[r²SCAN+rVV10] AlN(0001), with three F for every four top Al atoms, reaction Al* + F* + CH3OH(g) → Al(OCH3)* + HF(g) at a top Al atom (originally bonded to 3 N and 3 F), 1.33 nm² cell (remark: not checked against measurements; the polar slab has an unscreened field): reaction energy of the ligand's uptake = -0.20 eV